When the gas-phase oxidative addition IrCp + CH3OH → IrH(CH3O)Cp is calculated with r2SCAN-D4//ωB97X-D3(BJ) (remark: the same calculation in ωB97M-V missed its lab check on activation energies; strong spin-orbit coupling is left out), the H(TS) − H(separated reactants) at 298 K on the triplet (S = 1) surface is -76.0 kJ/mol. We ran r2SCAN-D4//ωB97X-D3(BJ) on the gas-phase formation of WH(O)₂Cl and GeH₃Cl from WO₂Cl₂ and GeH₄ via ligand exchange (remark: not checked against measurements) and found that its enthalpy of the singlet transition state relative to the separated reactants at 298 K is 117.7 kJ/mol. When the abstraction MoCl₄(g) + GeH₃(g) → MoCl₃(g) + GeH₃Cl(g) is calculated with ωB97M-V//ωB97X-D3(BJ) (remark: this method missed its lab check on activation energies), the 298 K activation enthalpy along the spin-quartet route from the free reactants is -30.7 kJ/mol. We ran CCSD(T)//ωB97X-D3(BJ) on the gas-phase proton-transfer reaction SiH₂Cl₂ + HBr → SiHBrCl₂ + H₂ (remark: the same calculation in ωB97M-V missed its lab check on activation energies; its basis overbinds saddles with such heavy atoms, so the barrier is probably too low) and found that its enthalpy of the singlet transition state relative to the separated reactants at 298 K is 159.4 kJ/mol. When the gas-phase proton-transfer reaction RhClF₅ + HCl → RhCl₂F₄ + HF is calculated with CCSD(T)//ωB97X-D3(BJ) (remark: the same calculation in ωB97M-V missed its lab check on activation energies; its basis overbinds saddles with such heavy atoms, so the barrier is probably too low), the 298 K activation enthalpy along the spin-quartet route from the free reactants is -26.4 kJ/mol. We ran r2SCAN-D4//ωB97X-D3(BJ) on the gas-phase ligand exchange Ni(CH2CHCH2)Cp + In(CH3)3 → Ni(CH3)Cp + In(CH2CHCH2)(CH3)2 (remark: not checked against measurements; the saddle lies below the separated products; part of the path wasn't followed, so the barrier may be higher) and found that its enthalpy of the singlet transition state relative to the separated reactants at 298 K is 69.9 kJ/mol. When the gas-phase proton-transfer reaction Zr(CH₃O)Cl₃ + CH₃OH → Zr(CH₃O)₂Cl₂ + HCl is calculated with PBE0-D3(BJ)//ωB97X-D3(BJ) (remark: the same calculation in ωB97M-V missed its lab check on activation energies; the saddle lies below the separated products), the enthalpy of the singlet transition state relative to the separated reactants at 298 K is 3.7 kJ/mol. When the gas-phase formation of Pt(CH₃)F₅ and Ga(CH₃)₂F from PtF₆ and Ga(CH₃)₃ via ligand exchange is calculated with PBE0-D3(BJ)//ωB97X-D3(BJ) (remark: not checked against measurements; the saddle lies below the separated products; a far lower saddle may exist; strong spin-orbit coupling is left out), the H(TS) − H(separated reactants) at 298 K on the triplet (S = 1) surface is -227.9 kJ/mol. When the gas-phase proton-transfer reaction Ta(CH₃)₂Cl₃ + HCl → Ta(CH₃)Cl₄ + CH₄ is calculated with PW6B95-D3(BJ)//ωB97X-D3(BJ) (remark: the same calculation in ωB97M-V missed its lab check on activation energies), the enthalpy of the singlet transition state relative to the separated reactants at 298 K is 26.2 kJ/mol. When the gas-phase oxidative addition Ir(CH2CHCH2)(CO)2 + CH3OH → IrH(CH2CHCH2)(CH3O)(CO)2 is calculated with CCSD(T)//ωB97X-D3(BJ) (remark: the same calculation in ωB97M-V missed its lab check on activation energies; its basis overbinds saddles with such heavy atoms, so the barrier is probably too low), the enthalpy of the singlet transition state relative to the separated reactants at 298 K is 126.9 kJ/mol. We ran r2SCAN-D4//ωB97X-D3(BJ) (ωB97X-V for some structures) on the silyl-transfer reaction NiCl₂ + SiHCl₃ → Ni(SiCl₃)Cl + HCl in the gas phase (remark: not checked against measurements; the saddle lies below the separated products) and found that its enthalpy of the singlet transition state relative to the separated reactants at 298 K is 29.9 kJ/mol. When the gas-phase reaction Hf(CH3)2Cp2 + Si(NH2)4 → Hf(CH3)2(NH2)Cp + Si(NH2)3(cyclo[CHCHCHCHCH]) (second reactant: a molecular model of an amino group; surface modeled: silicon nitride) is calculated with ωB97M-V//ωB97X-D3(BJ) (remark: not checked against measurements; the saddle lies below the separated products; another of the model's groups binds in the highest saddle, which may lie too low; a lower saddle may exist), the enthalpy of the singlet transition state relative to the separated reactants at 298 K is 136.5 kJ/mol. When the gas-phase proton-transfer reaction NiCl₂ + HBr → NiBrCl + HCl is calculated with CCSD(T)//ωB97X-D3(BJ) (remark: the same calculation in ωB97M-V missed its lab check on activation energies; the saddle lies below the separated products; a large T1 diagnostic; its basis overbinds saddles with such heavy atoms, so the barrier is probably too low), the H(TS) − H(separated reactants) at 298 K on the triplet (S = 1) surface is -16.7 kJ/mol. We ran ωB97M-V//ωB97X-D3(BJ) on the gas-phase silylation Ni(tmeda)Cl2 + SiH4 → Ni(tmeda)(SiH3)Cl + HCl (tmeda: tetramethylethylenediamine) (remark: not checked against measurements) and found that its enthalpy of the singlet transition state relative to the separated reactants at 298 K is 155.2 kJ/mol. We ran CCSD(T)//ωB97X-D3(BJ) on the abstraction Zn(C₂H₅)₂(g) + NH₂(g) → Zn(CH₃CH)(C₂H₅)(g) + NH₃(g) (remark: the same calculation in ωB97M-V missed its lab check on activation energies; its basis overbinds saddles with such heavy atoms, so the barrier is probably too low) and found that its enthalpic barrier at 298 K from infinitely separated reactants along the doublet reaction path is 21.1 kJ/mol. When the gas-phase proton-transfer reaction Ti(OH)F₃ + H₂O → Ti(OH)₂F₂ + HF is calculated with r2SCAN-D4//ωB97X-D3(BJ) (remark: the same calculation in ωB97M-V missed its lab check on activation energies; the saddle lies below the separated products), the enthalpy of the singlet transition state relative to the separated reactants at 298 K is 21.2 kJ/mol. When the gas-phase abstraction Ti(N(CH3)2)2Cl2 + CH3 → Ti(N(CH3)2)2Cl + CH3Cl is calculated with r2SCAN-D4//ωB97X-D3(BJ) (remark: the same calculation in ωB97M-V missed its lab check on activation energies; the saddle lies below the separated products), the enthalpic barrier at 298 K from infinitely separated reactants along the doublet reaction path is 66.1 kJ/mol. We ran ωB97M-V//ωB97X-D3(BJ) on the gas-phase oxygen transfer Ir(C2H4)(acac) + N2O → IrO(C2H4)(acac) + N2 (acac: acetylacetonate) (remark: this method missed its lab check on activation energies; strong spin-orbit coupling is left out; a far lower saddle may exist) and found that its H(TS) − H(separated reactants) at 298 K on the triplet (S = 1) surface is 63.2 kJ/mol. We ran ωB97M-V//ωB97X-D3(BJ) on the gas-phase ligand exchange Al(N(CH₃)₂)3 + Si₂H₆ → AlH(N(CH₃)₂)2 + CH₃N(CH₃)SiH₂SiH₃ (remark: not checked against measurements; the saddle lies below the separated products) and found that its enthalpy of the singlet transition state relative to the separated reactants at 298 K is 13.3 kJ/mol. When the gas-phase proton-transfer reaction SiClF(CH₃)₂ + HF → SiClF₂CH₃ + CH₄ is calculated with ωB97M-V//ωB97X-D3(BJ) (remark: this method missed its lab check on activation energies), the enthalpy of the singlet transition state relative to the separated reactants at 298 K is 136.6 kJ/mol. When the gas-phase formation of In(CH₃)₂F and SiF₃CH₃ from In(CH₃)₃ and SiF₄ via ligand exchange is calculated with PBE0-D3(BJ)//ωB97X-D3(BJ) (remark: not checked against measurements), the enthalpy of the singlet transition state relative to the separated reactants at 298 K is 57.6 kJ/mol. When the gas-phase proton-transfer reaction ZrCl₂F₂ + HF → ZrClF₃ + HCl is calculated with PBE0-D3(BJ)//ωB97X-D3(BJ) (remark: the same calculation in ωB97M-V missed its lab check on activation energies), the enthalpy of the singlet transition state relative to the separated reactants at 298 K is -9.7 kJ/mol. We ran r2SCAN-D4//ωB97X-D3(BJ) on the gas-phase ligand exchange SiHCl2CH3 + Al(CH3)3 → SiCl2(CH3)2 + AlH(CH3)2 (remark: not checked against measurements) and found that its enthalpy of the singlet transition state relative to the separated reactants at 298 K is 69.2 kJ/mol. When the abstraction Nb(CH₃)₃Cl₂(g) + OH(g) → Nb(CH₂)(CH₃)₂Cl₂(g) + H₂O(g) is calculated with CCSD(T)//ωB97X-D3(BJ) (remark: the same calculation in ωB97M-V missed its lab check on activation energies; its basis overbinds saddles with such heavy atoms, so the barrier is probably too low), the enthalpic barrier at 298 K from infinitely separated reactants along the doublet reaction path is -1.8 kJ/mol. When the gas-phase abstraction Si(CH3)3(N(CH3)2) + O → Si(CH3)3(N(CH2)(CH3)) + OH is calculated with PW6B95-D3(BJ)//ωB97X-D3(BJ) (remark: the same calculation in ωB97M-V missed its lab check on activation energies), the H(TS) − H(separated reactants) at 298 K on the triplet (S = 1) surface is -21.2 kJ/mol. When the gas-phase abstraction Pt(MeCp)(CH3)3 + CF3 → Pt(cyclo[C(CH2)CHCHCHCH])(CH3)3 + CHF3 is calculated with r2SCAN-D4//ωB97X-D3(BJ) (remark: the same calculation in ωB97M-V missed its lab check on activation energies), the enthalpic barrier at 298 K from infinitely separated reactants along the doublet reaction path is 8.4 kJ/mol. When the abstraction SiH₂I₂(g) + SiCl₃(g) → SiH₂I(g) + SiCl₃I(g) is calculated with CCSD(T)//ωB97X-D3(BJ) (remark: the same calculation in ωB97M-V missed its lab check on activation energies; its basis overbinds saddles with such heavy atoms, so the barrier is probably too low), the enthalpic barrier at 298 K from infinitely separated reactants along the doublet reaction path is 11.7 kJ/mol. When the gas-phase formation of SiH₄ and BH₂I from SiH₃I and BH₃ via ligand exchange is calculated with PBE0-D3(BJ)//ωB97X-D3(BJ) (remark: not checked against measurements), the enthalpy of the singlet transition state relative to the separated reactants at 298 K is 20.6 kJ/mol. We ran r2SCAN-D4//ωB97X-D3(BJ) on the gas-phase abstraction Pt(acac)2 + CH3 → Pt(CH3C(O)CHC(CH2)O)(acac) + CH4 (acac: acetylacetonate) (remark: the same calculation in ωB97M-V missed its lab check on activation energies) and found that its enthalpic barrier at 298 K from infinitely separated reactants along the doublet reaction path is 20.9 kJ/mol. When the gas-phase protolysis BCl(NH2)2 + NH3 → B(NH2)3 + HCl is calculated with r2SCAN-D4//ωB97X-D3(BJ) (remark: the same calculation in ωB97M-V missed its lab check on activation energies), the enthalpy of the singlet transition state relative to the separated reactants at 298 K is 35.2 kJ/mol. We ran ωB97M-V//ωB97X-D3(BJ) on the gas-phase abstraction ScCp2Cl + SiH3 → ScCp2 + SiH3Cl (remark: this method missed its lab check on activation energies; the saddle lies below the separated products) and found that its enthalpic barrier at 298 K from infinitely separated reactants along the doublet reaction path is -26.3 kJ/mol. When the gas-phase ligand exchange SiH2(CH3)(N(CH3)2) + SiH4 → SiH3N(CH3)2 + SiH3CH3 is calculated with r2SCAN-D4//ωB97X-D3(BJ) (remark: not checked against measurements), the enthalpy of the singlet transition state relative to the separated reactants at 298 K is 244.4 kJ/mol.